Computed values

ωB97M-V//r²SCAN+rVV10 predicts that the reaction Ge2H6(g) + H* → GeH3* + GeH4(g) (exchange with a surface group; the molecule's Ge atom gives one of its own H atoms to the leaving group, and takes the surface's) at a surface Si atom on H-covered Si(001)-2×1, strained by +3.0% in its plane (2.51 nm² cell) (remark: not checked against measurements) has an adsorption energy before reaction (negative if bound) of -0.53 eV, a reaction energy (from the separated reactants to the separated products) of -0.16 eV, a reaction energy (from the separated reactants to the adsorbed products, before desorption) of -0.37 eV and a desorption energy of the gaseous product of 0.22 eV.